DFT results

formula; symmetry; functional; result
Pt₄Cu₅Al; P1̄, triclinic; DFT (r2SCAN); net moment 0.00 μB per atom
As₃TeSe₂; P3̄m1, trigonal; r2SCAN+rVV10; net moment 0.00 μB per atom
K₂Si₄O₉; P1̄, triclinic; DFT (r2SCAN); calculated least direct gap 5.28 eV
Ag2ZnIn2S5; Cm; perturbation theory (r2SCAN); electronic permittivity, as AMSET was given it 6.5
VZn2; I4/mmm; r2SCAN+rVV10; bulk modulus 117 GPa
Y₂HgO₄; P3̄m1, trigonal; DD-RSH-CAM with spin-orbit coupling; calculated excess of the least direct gap over the band gap by DD-RSH-CAM 0.21 eV
MgHfN2; I41/amd; DFT (r2SCAN); "density 8.60 g/cm³; energy above competing phases -159 meV/atom"
PdTe; P42/mmc; DFT (r2SCAN); "shear modulus 11 GPa; Young's modulus 31 GPa"